1. C$_{10}$H$_6$CuN$_4$O$_4$ (P2$_1$/c): r2SCAN+rVV10 valence-band hole effective mass at an angle of 21° to the reciprocal axis a* 8.8 mₑ, m$_h$* along b 14 mₑ